Simulation summary

## HgTeO3 (space group P-1)
r2SCANh results
calculated smallest valence-to-conduction band separation at the same k-point: 3.68 eV
D$_{calc}$: 7.90 g cm⁻³
energy relative to competing phases: 15 meV/atom
measured: HgTeO3 (phase not stated): density 7.66 g/cm³

## ordered Mg$_{0.5}$Zn$_{0.5}$S (space group Pna2$_{1}$)
HSE06 results
calculated smallest valence-to-conduction band separation at the same k-point: 3.97 eV
D$_{calc}$: 2.99 g cm⁻³
energy relative to competing phases: 14 meV/atom

## PbLa2S4 (space group I-42d)
HSE06 results
calculated smallest valence-to-conduction band separation at the same k-point: 3.07 eV

## Rb2TiV2O8 (space group P4bm)
r2SCAN results
calculated smallest valence-to-conduction band separation at the same k-point: 3.67 eV

## Au2GaBS4 (space group I-4)
HSE06 results
calculated smallest valence-to-conduction band separation at the same k-point: 1.78 eV

## K3Ag(SCN)4 (space group P21/c)
HSE06 results
calculated smallest valence-to-conduction band separation at the same k-point: 4.83 eV

## CClF3 (space group Cmc21)
HSE06 results
calculated smallest valence-to-conduction band separation at the same k-point: 8.31 eV

## Nb$_{2}$O$_{11}$Sr$_{6}$ (space group P1)
HSE06 results
calculated smallest valence-to-conduction band separation at the same k-point: 5.14 eV

## K2Ti2O5 (space group C2/m)
HSE06 results
calculated smallest valence-to-conduction band separation at the same k-point: 5.06 eV

## BiNbO$_{6}$Ti (space group P1)
HSE06 results
calculated smallest valence-to-conduction band separation at the same k-point: 3.74 eV

## ZrGeO$_{4}$ (zirconium germanate) (space group I4$_{1}$/amd)
HSE06 results
calculated smallest valence-to-conduction band separation at the same k-point: 6.31 eV

## InSbS4 (space group P2/m)
HSE06 results
calculated smallest valence-to-conduction band separation at the same k-point: 1.48 eV
calculated SOC-corrected band gap: 1.12 eV